Calculated properties

With HSE06 on r²SCAN geometries, we obtain for a Zn atom (bonded to 4 O; 2.49 Å from the defect) at interstitial H (charge +1; as a hydroxyl; nearest metals Zn at 2.5 Å, Ga at 2.5 Å, Zn at 2.5 Å, In at 2.7 Å and In at 2.7 Å) in amorphous In-Ga-Zn-O (In:Ga:Zn = 2:1:2) (remark: such values missed their lab check; a learned potential made the glass; includes a lasting rearrangement of the glass) a ⁶⁷Zn NQCC (C_Q) of 24.2 MHz. With r²SCAN on r²SCAN+rVV10 geometries, we obtain for a vacuum-separated HfO2 (001) slab containing 6 cation planes and constructed from the antipolar orthorhombic structure (space group Pbca) (Miller indices on a 10.0 × 5.2 × 5.0 Å lattice, bare, 1 Ti dopant(s) on Hf sites per 52 Å², dopants in the first cation plane) (remark: not checked against measurements) a dopant formation energy with rutile TiO2 as source and monoclinic HfO2 as sink of -0.715 eV per Ti and an E_vac offset change vs. undoped film (dopant-side face − far face) of -0.55 eV. Calculations on the aqueous reaction Si(NH2)2(OH)-NH2 + H3PO4 + H3O⁺ (Si–N cleavage, silicon nitride cluster model) (3 additional explicit water molecules, 1 M preassociated etchant, associative pathway) with ωB97M-V/C-PCM//B3LYP-D4 (remark: this method missed its lab check; ωB97M-V's Si-N barriers are far below those from measured etch rates) yield a Gibbs free energy of activation ΔG‡ at 25 °C for the greatest climb from the reactants or any previously reached minimum of 42.4 kJ mol⁻¹ and a base-10 logarithm of the per-bond Eyring rate in s⁻¹ at 25 °C and a pre-associated etchant concentration of 1 mol L⁻¹ of 5.4. With optB86b-vdW, we obtain for a parallel bilayer of CdI2-type ZnBr2 on HfSe2 midway between AbC AbC and AbC BcA stacking (site letters run upward, cations lowercase and anions uppercase, layers constrained to equal in-plane lattice constants) (remark: not checked against measurements) a ΔV (top vacuum − bottom vacuum) of 83.8 mV. With r²SCAN, we obtain for I at a vacancy trap on the Os sublattice of cubic Al1 Os1 (Pm-3m) (I adjacent to 8 Al and 6 Os) (remark: rough, from a coarse k-mesh) a defect relaxation volume of 11.4 Å^3. With r²SCAN, we obtain for an O atom (bonded to 2 Ga and 1 Zn; 2.93 Å from the defect) at an O vacancy holding one H (charge -1; as H on metal; the missing O was bonded to 2 Ga and 2 Zn; nearest metals Ga at 1.6 Å, Ga at 2.1 Å, Zn at 2.4 Å, Zn at 3.3 Å and Zn at 3.4 Å) in amorphous gallium zinc oxide with an atomic Ga:Zn ratio of 2:1 (remark: not checked against measurements; a learned potential made the glass; metals trap two of the electrons; includes a lasting rearrangement of the glass; without the cell's charged background, about 0.2 eV higher per unit of positive charge; with the core hole its sign may differ) an initial-state O 1s core-level shift (CLS) from the mean O binding energy in the defect-free film of -0.04 eV and an O 1s BE shift (initial state only, same atom, defective minus pristine) of -0.03 eV. Calculations on a Zr_Al-Hf_Al pair in wurtzite AlN (charge 0, spin 1, about Cs symmetry, nucleus: Al with 4 N at 1.87 to 1.92 Å, 4.67 Å from the atom with the most spin) with r²SCAN on HSE06 geometries (remark: the ground state is unsure; the isotropic part lacks core polarization) yield an isotropic component of the aluminum-27 hyperfine interaction of 9.67 MHz and an axial part b of the aluminum-27 hyperfine interaction (A∥ = A_iso + 2b) of 0.53 MHz. With HSE06, we obtain for a Mg_Ga-In_Ga pair in α-GaN (charge 0, spin 1/2, about C1 symmetry, nucleus: N with 3 Ga at 1.91 Å and 1 Mg at 2.05 Å, with the most spin) (remark: may not be the lowest state of this charge; the cell is far too small for this state; sensitive to the k-mesh) an isotropic hyperfine parameter A_iso of ¹⁴N of 2.69 MHz, a dipolar hyperfine coupling T of ¹⁴N (A∥ = A_iso + 2T) of 4.06 MHz, a ¹⁴N nuclear quadrupole coupling constant of -1.35 MHz, an asymmetry parameter of the electric-field-gradient (EFG) tensor of 0.03, a spin-up minus spin-down electron count in the atom's Voronoi cell of 0.077 electrons and an integrated s spin density inside the atomic PAW sphere of 0.002 electrons. With DD-RSH-CAM, we obtain for Gd_Ba in tetragonal BaTiO3 (P4mm) (remark: the perfect host is probably unstable at 0 K; a further charge may be stable; this method missed its lab check) a highest thermodynamically stable charge state of 1 e and a q_min (lowest stable charge state) of 0.00 e. With r²SCAN+rVV10, we obtain for monoclinic HfO2, space group P21/c, with Ca on 6.25% and Ta on 12.5% of cation sites (unstressed, disorder represented by a single Hf26Ta4Ca2O64 quasirandom cell) (remark: not checked against measurements) an average high-frequency dielectric constant ε∞ of 4.64. With B3LYP-D4/C-PCM, we obtain for Zr-O bond breaking by HCl(aq) in ZrO2 modeled as a Zr(OH)F2-OZr(OH)3 cluster (explicit solvation by 3 extra waters, 1 molar etchant in preassociated form, bond from metal to entering group formed first) (remark: this method missed its lab check; the metal has fewer neighbors than in many solids, so may react far more easily than its film; the metal may hold too few waters; ωB97M-V's barriers on metals are below measured ones; forms with a further bridge, which can be much lower, were left out) a Gibbs free energy rise ΔG (25 °C, between the two barrier-defining points of ωB97M-V) of 52.0 kJ mol⁻¹. Calculations on a rearranged bare (0001)-oriented beta-Si3N4 surface after adsorbing 12.0 × 10¹⁴ Cl atoms/cm² (1.50 nm² supercell) with RPBE//r²SCAN+rVV10 (remark: a rebuilt layer, which a real surface needn't reach) yield a change in the vacuum level from the unmodified surface, with potentials aligned deep in the slab of 0.53 eV. With DD-RSH-CAM, we obtain for O_i in monoclinic Bi1 Sb1 Te3 (P2/m) (ordered alloy) (remark: a lower state may be missing; a further charge may be stable; a charge may not be stable; this method missed its lab check) a highest thermodynamically stable charge state of 0.00 e and a q_min (lowest stable charge state) of -2 e. With r²SCAN, we obtain for a Ga atom (bonded to 4 O; 3.37 Å from the defect) at an O vacancy holding two H (charge 0; as two H on metals; the missing O was bonded to 3 Ga; nearest metals Ga at 1.8 Å, Ga at 2.1 Å, Ga at 2.2 Å, Ga at 3.1 Å and Zn at 3.4 Å) in amorphous gallium zinc oxide with an atomic Ga:Zn ratio of 5:1 (remark: not checked against measurements; a learned potential made the glass; with the core hole its sign may differ) an initial-state Ga 1s core-level shift (CLS) from the mean Ga binding energy in the defect-free film of -0.07 eV and a Ga 1s BE shift (initial state only, same atom, defective minus pristine) of -0.15 eV. With HSE06 ΔSCF on r²SCAN geometries, we obtain for an O atom (neighbours In at 2.08 Å (which has 5 O), Zn at 2.11 Å (4 O), In at 2.20 Å (5 O), In at 2.36 Å (6 O); 2.85 Å from the defect) at an O vacancy (charge 0; the missing O was bonded to 2 In and 1 Zn; nearest metals Zn at 1.7 Å, In at 2.1 Å, In at 2.5 Å, Zn at 2.7 Å and In at 3.0 Å) in amorphous indium zinc oxide with an atomic In:Zn ratio of 5:1 (remark: not checked against measurements; a learned potential made the glass; it may ionize in a larger cell) a XPS chemical shift ΔEb of the O 1s level relative to its mean in the defect-free film of 0.25 eV. With LAK on r²SCAN+rVV10 geometries, we obtain for 2H-stacked WSe2 (P63/mmc) in which silicon substitutes for 2.08% of the selenium atoms (impurity density 6.7×10²⁰ cm⁻³) (bulk layered compound, periodic impurities in the neutral charge state, lattice vectors from r2SCAN+rVV10 before doping, SOC off) (remark: not checked against measurements) an EV(doped) − EV(undoped) with the host cores aligned of -0.074 eV, a valence-band-edge spectral weight after doping of 86 %, a Si-projected weight of the valence-band edge of 1.9 %, a doping-induced conduction band edge shift (aligned at the host cores) of 0.016 eV, a spectral weight retained by the conduction band edge of 96 % and a Si contribution to the conduction band minimum of 0.1 %. With harmonic transition-state theory on r²SCAN+rVV10//rev-vdW-DF2, we obtain for MoO2Br2* dissociation to MoO2Br* + Br* on NH/Mo(110) with 10.7 NH species/nm² (supercell area of 1.12 nm²) (remark: the same calculation in rev-vdW-DF2 missed its lab check on clean surfaces' barriers; the layer rearranges into a higher form than its reference, and a lower one may exist; may be too fast, as any rise to the separated fragments isn't counted) a log10 of the forward rate constant in s⁻¹ at 200 °C of 3.3, a log10 of the forward rate constant in s⁻¹ at 300 °C of 4.9 and a log10 of the forward rate constant in s⁻¹ at 400 °C of 6.0. With optB88-vdW//rev-vdW-DF2, we obtain for the elementary reaction Co(acac)3(ads) + O(ads) → Co(CH3C(O)CHC(CH2)O)(acac)2(ads) + OH(ads) on the Co(0001) surface (acac: acetylacetonate) (remark: the same calculation in rev-vdW-DF2 missed its lab check; the barrier may be far too high, as the path may not begin at the reactant's lowest pose; only an estimate, as no saddle converged) an activation energy relative to the separately adsorbed reactants of 1.05 eV. Calculations on ZnO (wurtzite), Na content 25% and Al content 25% of cation sites (zero stress, single Zn24Na12Al12O48 SQS, lowest-energy unconstrained switching path found, 48 f.u. reversed) with PBEsol (remark: not checked against measurements) yield a polarization reversal barrier of 18.7 meV per formula unit. With RPBE//r²SCAN+rVV10, we obtain for the etch step (*O)SiF3 + Cl2(g) → *OCl + SiClF3(g) (Cl2 breaking the last Si-O back bond; once the site has reacted with 1 HF) on amorphous SiO2 with 4.1 OH per nm² (at the Si that starts bonded to F at 1.56, F at 1.57, F at 1.58 and O at 1.59 Å, whose 1.59 Å bond breaks, 1.45 nm² cell) (remark: r2SCAN+rVV10 missed its lab check on barriers; a lower path may exist; one patch of a glass that a learned potential made; one site of one small amorphous model; the surface is metastable, as it has a lower form) a forward barrier from the adsorbed state of 3.76 eV, an E(TS) − E(separated reactants) of 3.80 eV, an E(TS) − E(adsorbed products) of 2.35 eV and an effective barrier (largest energy rise from an earlier to a later state along the pathway, including desorption) of 3.80 eV. With RPBE, we obtain for Ta at the Σ13 (320)[001] symmetric tilt grain boundary in fcc Cu (one impurity atom per 0.69 nm²) (remark: only its sign in r2SCAN was checked against measurements) a solute-induced change in the work of separation per solute atom in the Rice-Wang model, solute staying where cleavage leaves it (negative = embrittling) of 1.59 eV. With DD-r²SCAN, we obtain for a V_O-Ca_Ga pair in β-Ga2O3 (C2/m) (3 Ga around the O site (mean 1.91 Å) and 6 O around the Ga site (mean 2.00 Å), M = 0 μ_B for charge +1, 1 μ_B for charge 0) (remark: one charge is never the lowest (negative U)) a mass-weighted displacement ΔQ between charge states +1 and 0 of 9.34 amu^½ Å and a largest atomic displacement between the +1 and 0 charge states of 1.05 Å. With LC-ωPBE-D3(BJ)/SMD//B3LYP-D4, we obtain for the aqueous cleavage of the Hf-O bond of Hf(OH)3-OTi(OH)3 (a cluster model of doped or mixed HfO2) by H3PO4 (3 further explicit waters, etchant at 1 mol/L, a path on which the metal first binds the new group) (remark: this method missed its lab check; includes the metal's uptake of water; the metal may hold too few waters; forms with a further bridge, which can be much lower, were left out) an activation free energy from the separated reactants to the first transition state (Hf–O bond formation) at 25 °C of -41.9 kJ mol⁻¹, a ΔG(separated reactants → TS2) at 25 °C (H transfer) of -68.0 kJ mol⁻¹, a free energy of intermediate 2, with the bond unbroken and a new non-aqua ligand on the metal centre, relative to the isolated reactants at 25 °C of -103.1 kJ mol⁻¹ and a TS3 free energy vs. free reactants (Hf-O bond rupture, 25 °C) of -43.3 kJ mol⁻¹. Calculations on Cd-doped InAlP2 (P-4m2, 3.12% of Al sites substituted, 3.4×10²⁰ cm⁻³) (ordered alloy, neutral dopants in a periodic supercell, undoped r2SCAN lattice parameters, without SOC) with TASK on r²SCAN geometries (remark: the same calculation in HSE06 missed its lab check) yield a hole optical effective mass along c from the rigid bands of the pristine host at equal carrier density of 0.680 m_0 and an optical mass m*_opt normal to c (undoped host, rigid bands, same hole concentration) of 0.540 m_0. With rev-vdW-DF2, we obtain for an ordered monolayer of the thiol C8H18S (R-SH → RS* + ½ H2, R = octyl) on Ru(10-10) (clean surface) (3.49 molecules/nm², 2 per cell) a number of gauche defects in the chains of 0 per cell, an average number of molecule–surface bonds of 2 per molecule and an average S–Ru bond length (molecule–surface) of 2.35 Å. With r²SCAN, we obtain for a W_Hf-Mg_Hf pair in monoclinic HfO2 (charge state 0) (remark: such values missed their lab check, which had only other elements) an initial-state Hf 4f ΔBE referenced to the defect-free host (1 atom, distance to defect center 4.4 Å, algebraic minimum over 2 nonequivalent sites at that distance) of -0.22 eV and an initial-state chemical shift of the hafnium 4f binding energy, referenced to the perfect lattice, for the atom with the higher value of 2 distinct kinds lying 4.4 Å from the centre of the defect of -0.12 eV. With HSE06 on r²SCAN geometries, we obtain for AlAs (F-43m) with Ge replacing 3.12% of the As atoms (6.8×10²⁰ cm⁻³) (periodic dopants in charge state q = 0, undoped lattice parameters from r2SCAN, w/o SOC) (remark: this method missed its lab check) a calculated change in Eg with doping (host-like valence edge to host-like conduction edge) of -0.164 eV. Calculations on one impact of a neutral 25 eV Ar atom on initially bare TiN(100), after 5.6 exchanges per nm² of N for O (incident along the normal, on a line that passes 1.02 Å from O at the top and 1.35 Å from Ti 0.2 Å below the top, slab at 0 K, depths below the host's highest atom, negative above it) with r²SCAN molecular dynamics (remark: one trajectory, not a mean) yield a kinetic energy of the target slab 38.5 fs into the simulation of 10.03 eV, a kinetic energy of the target slab 75.9 fs into the simulation of 7.74 eV, a kinetic energy of the target slab 126.4 fs into the simulation of 8.99 eV, a kinetic energy of the target slab 157.3 fs into the simulation of 9.60 eV, a kinetic energy of the target slab 171.3 fs into the simulation of 6.63 eV and a kinetic energy of the target slab 199.4 fs into the simulation of 6.15 eV. With binary-encounter-Bethe (BEB) theory on G0W0 levels//ωB97X-D3(BJ), we obtain for gaseous TeH(OtBu) (name: (tert-butoxo)hydridotellurium) (remark: not checked against measurements) a total cross section for ionization by electron impact at 70 eV of 19.1 Å², a total cross section for ionization by electron impact at 100 eV of 18.3 Å², a total cross section for ionization by electron impact at 200 eV of 14.3 Å², a total cross section for ionization by electron impact at 500 eV of 8.25 Å² and a total cross section for ionization by electron impact at 1000 eV of 4.97 Å². Calculations on Zn on Al's site next to Zn on Al's site in alpha-Al2O3 (R-3c) (charge +1, spin 3/2, about C1 symmetry, nucleus: O with 3 Al at 1.85 to 1.97 Å and 1 Zn at 2.07 Å, 2.69 Å from the atom with the most spin) with HSE06 (remark: the ground state is unsure) yield a PAW-sphere p spin population of the atom of 0.187 electrons. Calculations on an O atom (bonded to 1 In and 3 Zn; 2.51 Å from the defect) at an O vacancy (charge 0; the missing O was bonded to 1 Ga and 2 Zn; nearest metals Ga at 1.4 Å, Zn at 1.5 Å, Zn at 2.1 Å, Zn at 3.1 Å and In at 3.5 Å) in amorphous In-Ga-Zn-O (In:Ga:Zn = 2:1:3) with r²SCAN (remark: not checked against measurements; a learned potential made the glass; with the core hole its sign may differ) yield an initial-state O 1s core-level shift (CLS) from the mean O binding energy in the defect-free film of 0.24 eV and an O 1s BE shift (initial state only, same atom, defective minus pristine) of 0.31 eV. With RPBE on rescaled r²SCAN geometries, we obtain for I at a vacancy trap on the Ir sublattice of cubic Al1 Ir1 (Pm-3m) (I with 8 Al and 6 Ir neighbors, incl. vacancy formation, μ_I from HI with H2 released, μ_Ir from pure Ir) (remark: not checked against measurements; the real crystal is probably full of vacancies, unlike this ideal one) an energy of solution ΔE_sol (ZPE not included) of 7.85 eV and an energy of solution corrected for zero-point vibrations using r2SCAN frequencies of 7.87 eV.